Calculated properties

crystal	system	theory	remark	result
gaseous N2H	name: diazenyl radical	ωB97M-V//ωB97X-D3(BJ)	the neutral has a lower form	adiabatic IP 8.27 eV
gaseous GaMe2(NiPr2)	name: (diisopropylamido)dimethylgallium	B2GP-PLYP-D3(BJ)//ωB97X-D3(BJ)	not checked against measurements	adiabatic IP 7.01 eV
gaseous GeCl3(OEt)	name: trichloro(ethoxy)germane	B2GP-PLYP-D3(BJ)//ωB97X-D3(BJ)	not checked against measurements; the ion is at best metastable	adiabatic IP 10.14 eV
gaseous CH2FCHF	name: 1,2-difluoroethyl radical	r2SCAN-D4//ωB97X-D3(BJ)	-	adiabatic IP 8.56 eV
gaseous Zn(CH2Ph)Cl	name: (benzyl)chlorozinc	PBE0-D3(BJ)//ωB97X-D3(BJ)	not checked against measurements	adiabatic IP 8.08 eV; AEA 0.59 eV; vertical electron detachment energy of the anion 1.61 eV
gaseous BF(NH2)2	name: diaminofluoroborane	r2SCAN-D4//ωB97X-D3(BJ)	not checked against measurements	adiabatic IP 9.26 eV
gaseous Co(C2H4)	name: (ethylene)cobalt	ωB97M-V//ωB97X-D3(BJ)	not checked against measurements; a ground state's spin is unsure; spin-contaminated	adiabatic IP 5.99 eV; VEA 0.30 eV; AEA 0.38 eV; vertical electron detachment energy of the anion 0.35 eV
gaseous CH2FCF3	name: 1,1,1,2-tetrafluoroethane	r2SCAN-D4//ωB97X-D3(BJ)	-	adiabatic IP 11.56 eV
gaseous c-C4H2F4	name: 3,3,4,4-tetrafluorocyclobutene	r2SCAN-D4//ωB97X-D3(BJ)	not checked against measurements	ionization energy (adiabatic, cation rearranged) 9.99 eV; vertical electron detachment energy of the anion 0.95 eV
gaseous nBuOH	name: 1-butanol	PBE0-D3(BJ)//ωB97X-D3(BJ)	not checked against measurements	ionization energy (adiabatic, cation rearranged) 9.26 eV
gaseous GeHF3	name: trifluorogermane	B2GP-PLYP-D3(BJ)//ωB97X-D3(BJ)	not checked against measurements	adiabatic IP 13.17 eV; AEA 0.55 eV; vertical electron detachment energy of the anion 2.91 eV
gaseous ZrCl2(OSiH3)	name: dichloro(siloxo)zirconium	ωB97M-V//ωB97X-D3(BJ)	not checked against measurements	adiabatic IP 7.31 eV
gaseous Ru(Me-amd)2	name: bis(N,N'-dimethylacetamidinato)ruthenium	ωB97M-V//ωB97X-D3(BJ)	not checked against measurements; a ground state's spin is unsure	adiabatic IP 6.22 eV
gaseous Ta(OH)	name: hydroxotantalum	r2SCAN-D4//ωB97X-D3(BJ)	not checked against measurements; a ground state's spin is unsure	adiabatic IP 6.55 eV
gaseous Pd(allyl)H	name: (allyl)hydridopalladium	ωB97M-V//ωB97X-D3(BJ)	not checked against measurements; unsure, as CCSD(T) disagrees	ionization energy (adiabatic, cation rearranged) 6.61 eV
gaseous AsClBr2	name: dibromochloroarsine	B2GP-PLYP-D3(BJ)//ωB97X-D3(BJ)	not checked against measurements	adiabatic IP 9.89 eV; VEA 0.49 eV; AEA 1.96 eV; vertical electron detachment energy of the anion 3.81 eV